Calculated properties

| Crystal | Symmetry | Case | Theory | Remark | Surface energy [J/m2] |
|---|---|---|---|---|---|
| AgAs2 (silver arsenide) | Pnnm, no. 58 | (001)-oriented surface, 9.1 Å slab | GGA-PBEsol | doubtful: it includes the strain energy of another functional's geometry | 0.79 |